Q: What does r2SCAN+rVV10 give for trimethylaluminium adsorbed on a full inhibitor layer of bis(dimethylamino)dimethylsilane (bound by SiMe2(NMe2)2 + H* → SiC4H12N* + C2H7N; 1.8 per nm²), less one molecule per cell, on amorphous Al<sub>2</sub>O<sub>3</sub> surface with an OH density of 7.2 nm⁻² (A = 1.11 nm² per cell) (remark: one patch of a glass that a learned potential made; the slab has a lower form)?
A: The shortest distance from the molecule's Al to the surface's O is 1.91 Å, the height of the precursor's Al above the undisturbed layer's top heavy atom is -0.5 Å and the net Bader charge of the adsorbed molecule is 0.02 e.